Crystal; Space group; System; Functional; Distance from the Au atom to its nearest neighbour, P (charge -2) [Å]; Displacement of the Au atom from the lattice site (charge -2) [Å]
Al3 In1 P4; P-43m, #215; Au substituting for Al (AuAl), ordered alloy; r²SCAN; 2.44; 0.02